Calculated properties

orthorhombic Ge$_2$PbSn (space group Pmc2$_1$)
functional: AM05
formation energy: 0.18 eV per atom

AgSnSb (space group P3m1)
functional: GGA-PBEsol
formation energy: 0.08 eV per atom

GaAlAsSb (space group P3m1)
functional: MS2
formation energy: -0.31 eV per atom

CuWS4 (space group P2/c)
functional: GGA-PBEsol
formation energy: -0.29 eV per atom

orthorhombic MoNiSi (space group Imma)
functional: GGA-PBEsol
formation energy: -0.55 eV per atom

monoclinic ordered YScSe$_{1.5}$S$_{0.5}$ (space group Pm)
functional: r²SCAN
formation energy: -2.01 eV per atom

rhombohedral CuTeY$_2$ (space group R3m)
functional: r²SCAN+SOC
formation energy: -0.81 eV per atom

cubic BiNaSrZn (space group F-43m)
functional: RPA@r²SCAN
formation energy: -0.52 eV per atom

monoclinic ordered Sc$_{0.25}$In$_{0.25}$Ga$_{0.5}$N (space group C2/m)
functional: HSE
formation energy: -0.44 eV per atom

monoclinic N$_4$RuSr$_4$ (space group C2/c)
functional: r²SCAN
formation energy: -0.57 eV per atom

tetragonal HfInTi (space group P4/nmm)
functional: r²SCAN
formation energy: -0.02 eV per atom

Sb2O2Se (space group I4/mmm)
functional: SevenNet-0 (machine-learned potential)
formation energy: -0.89 eV per atom